WCu$_{5}$ (No. 65) by PBEsol => formation energy 0.32 eV/atom
Ir$_{2}$Cu$_{3}$Al$_{3}$ (No. 189) by r²SCAN => resistivity at 300 K 13.3 μΩ cm